First-principles data

According to PET-OMAD-S (machine-learned potential), In2Ga3BAs6 (Pm) has a bulk modulus K of 65 GPa.